bare NiSi(010), in the setting Pnma, whose b is the shortest axis, surface Ni atom (bonded to 4 Si, and to C and Ga of the adsorbate; 0.4 Å above the adsorbate-free surface's top heavy atom) beside intact adsorbed GaEt3, coverage 0.89 per nm² by PBEsol ΔSCF on r²SCAN+rVV10 geometries (remark: its lab check passed, but had no case like this; the thin slab distorts; the surface is metastable, as it has a lower form; partly dissociated, with a bond stretched by over 18%; at best metastable, as a reacted form is lower) => ΔBE(Ni 2p3/2) vs. the substrate peak -0.51 eV
gaseous AuMe3(PMe3), name: trimethyl(trimethylphosphine)gold by ωB97M-V without VV10//ωB97X-D3(BJ) => electric dipole moment 5.55 D
Ruddlesden-Popper Sr3Ti2O7 supercell (2 f.u.) containing 1 La on the Sr sublattice and 1 Sc on the Ti sublattice, lowest arrangement found, stress-free, space group P1, the ideal Ruddlesden-Popper cell's axes a ≤ b by r²SCAN+rVV10 (remark: not checked against measurements; includes local shifts around the defects) => average Ti polar off-centering along a 0.002 Å, average b-axis polar displacement of titanium atoms 0.034 Å, average polar shift of Ti in the c direction 0.081 Å
β-gallia (space group C2/m, #12), point defect Sb_{Ga}, octahedrally coordinated Ga site, q = +2, defect density 1e20 cm⁻³, without phonon-carrier scattering by r²SCAN + T-matrix and Boltzmann transport (remark: this method missed its lab check on dopants that give free carriers; the defect's scattering is probably a little low; the longest shear waves are probably too slow) => mean phonon-defect scattering rate τ⁻¹ at a frequency of 1 THz 0.17 ns⁻¹
a-InGaZnO4 at a low density of 5.53 g/cm³, Ga atom (bonded to 4 O; 2.51 Å from the defect) at an O vacancy holding two H (charge +2; as one H on metal and a hydroxyl; the missing O was bonded to 2 In and 1 Zn; nearest metals In at 2.1 Å, In at 2.1 Å, Zn at 2.6 Å, Zn at 3.6 Å and Zn at 3.6 Å) by r2SCAN (remark: such values missed their lab check; a learned potential made the glass) => quadrupole interaction constant C_Q of the ⁷¹Ga nucleus -18.1 MHz, η (EFG) 0.23
Al(NMe2)3 adsorbed on hydroxylated monoclinic HfO2(-111), with 2.3 terminal OH and 2.3 bridging OH per nm², undissociated, 0.76 molecules/nm² by r²SCAN+rVV10 => shortest N-Hf bond length between adsorbate and surface 2.37 Å, shortest Al-O bond length between adsorbate and surface 1.81 Å, maximum change in Al–N bond length upon adsorption 0.188 Å, maximum change in C–N bond length upon adsorption 0.042 Å
otherwise H-terminated Si(001)-2×1, band of the C-Si stretch of SiH2 bonded to C and Cl (mixed with the skeletal bend at C bonded to four Si; one mode per cell) at the reacting site after the step SiH2Cl2(g) → SiH2Cl* + Cl* (at the two atoms of one dimer (bare Si and bare C)), 2.4 nm² surface cell by PBEsol (remark: the product may have lower forms) => mean length of the bonds involved in the stretch 1.889 Å
bare Co(0001) surface, surface Co atom (bonded to 9 Co, and to C of the adsorbate; 0.1 Å above the adsorbate-free surface's top heavy atom; one of 5 alike) beside the adsorbed product of the step Ru(dmbd)(CO)3 → Ru(dmbd)(CO)2* + CO* (dmbd = 2,3-dimethylbutadiene), coverage = 1.19/nm2 by RPBE ΔSCF on r²SCAN+rVV10 geometries (remark: its lab check passed, but had no case like this; its calibration, in a metal, may not carry over; the product may have lower forms; about the mean of a spin-split line) => binding energy Eb of the cobalt 2p3/2 level with respect to the Fermi energy after calibration to one experimental line 778.18 eV